Simulation summary

When CsSbI4 (C2/c) is calculated with r2SCAN+rVV10, the shear modulus G is 5 GPa and the Young's modulus is 13 GPa. We ran r2SCAN meta-GGA on Pd4As3Se5 (R3) and found that its shear modulus G is 34 GPa and its Young's modulus is 93 GPa. When Hf5NiSn3 (P63/mcm) is calculated with r2SCAN meta-GGA, the shear modulus G is 65 GPa and the Young's modulus is 166 GPa. When Li7Pd5 (C2/m) is calculated with r2SCAN meta-GGA, the shear modulus G is 17 GPa and the Young's modulus is 47 GPa.